DFT results

compound  space group  system  theory  remark  result
HgGa2Te2Se2  P1  -  r2SCAN  -  directional harmonic mean hole mass ⟨1/mh*⟩⁻¹ 0.256 m0; shear modulus (VRH average) 18.66 GPa; E_VRH 47.22 GPa; νH 0.265; polycrystalline longitudinal sound velocity 3.107 km s⁻¹
VZrCN  P4mm  -  OFR2  -  volume 10.8 Å³/atom
rhombohedral Ag2MnSO6  R3, No. 146  -  r2SCAN  -  strong-absorption onset (α = 10 μm⁻¹) 2.235 eV; R at 589 nm 26.66 %; 589 nm refractive index 3.110; imaginary refractive index (589 nm) 0.265; 193 nm refractive index 1.770; imaginary refractive index (193 nm) 1.098
orthorhombic CaRhSe3  Cmcm, No. 63  -  r2SCAN  -  lattice parameter a 3.775 Å; lattice constant b 11.67 Å; c-axis length 9.528 Å; mass per unit volume 6.012 g/cc; ⟨dNN⟩ 2.605 Å; minimum first-shell distance around Rh 2.501 Å
hexagonal MnFeGe  P63/mmc, No. 194  at a pressure of 9 GPa  PBEsol  -  volume 11.2 Å³/atom
monoclinic C12H6Se6  C2/c, No. 15  at a pressure of 8 GPa  HSE06+D3(BJ)  doubtful: the cell isn't fully relaxed  calculated lowest direct band-gap energy E_dir 1.268 eV
hexagonal Co3Mn  P-6m2, No. 187  -  SevenNet-0 (machine-learned potential)  -  C44 83.25 GPa; νH 0.303; polycrystalline longitudinal sound velocity 6.002 km s⁻¹; transverse sound velocity vt of the polycrystalline aggregate 3.190 km s⁻¹; Debye temperature from elastic constants 486.9 K
Li4CuBr5  R3m  -  HSE12  -  calculated VBM–CBM gap 3.85 eV
orthorhombic Y4RhTe3  Cmmm, No. 65  -  PBEsol  -  density of electronic states g(E) within roughly 0.2 eV on either side of the Fermi level 0.680 states/eV per atom
hexagonal VGe2  P6222, No. 180  -  HSE06  -  bulk modulus B 159 GPa
CsCl-type RhIn  Pm-3m  +0.5% biaxial strain in the (110) plane  r2SCAN  -  mass per unit volume 10.89 g/cc; ⟨dNN⟩ 2.773 Å; minimum first-shell distance around Rh 2.773 Å; maximum first-shell Rh–neighbour separation r_max 2.793 Å; lattice strain perpendicular to the (110) planes -0.576 %
monoclinic Ag6Si2O7  P2/c, No. 13  uniaxial strain ∥ [010]: +1.5%  r2SCAN  -  median of the energy distribution of optical transitions 5.917 eV; strain energy per atom 0.414 meV/atom; σ_uniaxial (tensile > 0) 0.912 GPa
triclinic MgIn2SnAs4  P1, No. 1  -  r2SCAN  -  conduction-band effective mass 0.03 m0
fcc Xe  Fm-3m  -  rSCAN  -  conduction-band effective mass 0.39 m0
orthorhombic IrAsTe  Pca21, No. 29  -2.25% strain along [010], no Poisson relaxation  r2SCAN  -  conduction-band effective mass 0.73 m0
monoclinic Pt2Ni3B2  C2/m, No. 12  -  r²SCAN+rVV10  -  calculated VBM–CBM gap 0.00 eV